DFT results

Calculations on LaCo2 intermetallic (space group No. 160) with r2SCAN meta-GGA yield an atomic volume of 16.7 A^3/atom.
Calculations on LaICl2 (space group No. 63) with r2SCAN meta-GGA yield an atomic volume of 29.6 A^3/atom.
With r2SCAN meta-GGA, we obtain for CrAl intermetallic (space group No. 65) (NSP calculation) an atomic volume of 12.8 A^3/atom.
With PBE+D3, we obtain for (AsCl3)(AsOCl3) (space group No. 2) an atomic volume of 27.0 A^3/atom.
With r2SCAN meta-GGA, we obtain for the zirconium titanium nitride ZrTiN2 (space group No. 166) an atomic volume of 10.8 A^3/atom.
With HSE06 hybrid DFT, we obtain for monoclinic perovskite BiMnO3 (space group No. 15) an atomic volume of 12.3 A^3/atom.
Calculations on HgBrF (space group P4/nmm) with r2SCAN+rVV10 yield an atomic volume of 19.4 A^3/atom.
With HSE06 hybrid DFT, we obtain for LuO(OH) (space group No. 62) an atomic volume of 10.5 A^3/atom.
With r2SCAN+rVV10, we obtain for AuInP2S6 (space group P-31c) an atomic volume of 21.4 A^3/atom.
Calculations on the manganese nickel antimonide Mn4Ni5Sb4 (space group No. 215) with r2SCAN meta-GGA yield an atomic volume of 16.1 A^3/atom.
With r2SCAN meta-GGA, we obtain for the manganese iron nitride MnFe2N (space group No. 20) an atomic volume of 10.9 A^3/atom.
With r2SCANh, we obtain for the lithium calcium tantalum sulfide LiCaTaS4 (space group No. 82) an atomic volume of 23.6 A^3/atom.
With r2SCAN+U, we obtain for V4O4(OH) (space group No. 1) an atomic volume of 9.7 A^3/atom.
With r2SCAN0, we obtain for the rubidium lithium fluoride RbLi4F5 (space group No. 129) an atomic volume of 10.4 A^3/atom.
With r2SCAN meta-GGA, we obtain for LuBiTa2O8 (space group P2) an atomic volume of 12.7 A^3/atom.
Calculations on the bismuth arsenide BiAs (space group No. 160) with vdW-DF-cx yield an atomic volume of 27.4 A^3/atom.
Calculations on Sb2C6AsF9 (space group No. 1) with r2SCAN+rVV10 yield an atomic volume of 13.4 A^3/atom.
Calculations on the lithium manganese hydride Li3MnH6 (space group No. 14) with r2SCAN meta-GGA yield an atomic volume of 7.7 A^3/atom.
With r2SCAN+rVV10, we obtain for Rb4AuCl5 (space group C2/m) an atomic volume of 29.4 A^3/atom.
Calculations on the silver manganese oxide AgMn3O6 (space group No. 12) with r2SCAN+U yield an atomic volume of 11.7 A^3/atom.
Calculations on the scandium ruthenium arsenide ScRuAs (space group No. 189) with r2SCAN+rVV10 yield an atomic volume of 16.0 A^3/atom.
Calculations on the sodium lanthanum iron oxide NaLa3Fe4O12 (space group No. 139) with r2SCAN meta-GGA yield an atomic volume of 11.5 A^3/atom.
With r2SCAN meta-GGA, we obtain for the sodium gallium hydride NaGaH2 (space group No. 63) an atomic volume of 14.3 A^3/atom.
Calculations on the cesium potassium lutetium chloride Cs2KLuCl6 (space group No. 225) with DFT (PBE) yield an atomic volume of 35.6 A^3/atom.